Simulation summary

| crystal | system | theory | remark | Sm doping energy relative to bixbyite Sm2O3 as reactant and monoclinic ZrO2 as product [eV per Sm] |
|---|---|---|---|---|
| free-standing (001) slab of polar orthorhombic (Pca21) ZrO2 with 6 cation layers | polar axis [001], 1×2 slab with 2 OH⁻ added to the positively poled face and 2 H⁺ to the negatively poled face, 2 Zr replaced by Sm and 1 O removed per 53 Å² cell, Sm in the outermost cation layer of the negatively poled face | r²SCAN+rVV10 | not checked against measurements | -0.502 |